Calculated properties

We ran PBE0-D3(BJ)//ωB97X-D3(BJ) on gaseous Ni(C2H5)Cl2I (remark: spin-contaminated; a ground state's spin is unsure; a species has a lower, rearranged form) and found that its spin-state splitting (singlet minus triplet) is 2.9 kJ mol⁻¹.
When gaseous RhCl5 is calculated with r²SCAN-D4//ωB97X-D3(BJ) (remark: the singlet is spin-contaminated, so the true gap may be twice this), the spin-state splitting (singlet minus triplet) is 4.2 kJ mol⁻¹.
When gaseous Rh(CH3C(O)O)Cl2 is calculated with PBE0-D3(BJ)//ωB97X-D3(BJ), the spin-state splitting (singlet minus triplet) is 26.8 kJ mol⁻¹.
When gaseous Ni(CH3CH(CH3)O)(acac) (acac: acetylacetonate) is calculated with r²SCAN-D4//ωB97X-D3(BJ) (remark: the singlet is spin-contaminated, so the true gap may be twice this), the spin-state splitting (singlet minus triplet) is 26.0 kJ mol⁻¹.
When gaseous Mo(CH3O)Br3 is calculated with ωB97M-V//ωB97X-D3(BJ) (remark: the singlet is spin-contaminated, so the true gap may be twice this), the spin-state splitting (singlet minus triplet) is 34.2 kJ mol⁻¹.
When gaseous MoClF3 is calculated with PBE0-D3(BJ)//ωB97X-D3(BJ) (remark: the singlet is spin-contaminated, so the true gap may be twice this), the spin-state splitting (singlet minus triplet) is 38.9 kJ mol⁻¹.
When gaseous RuHCl4I is calculated with PBE0-D3(BJ)//ωB97X-V (remark: the singlet is spin-contaminated, so the true gap may be twice this; spin-contaminated; a species has a lower, rearranged form), the spin-state splitting (singlet minus triplet) is 55.4 kJ mol⁻¹.
When gaseous RhCl2F is calculated with PW6B95-D3(BJ)//ωB97X-D3(BJ), the spin-state splitting (singlet minus triplet) is 23.9 kJ mol⁻¹.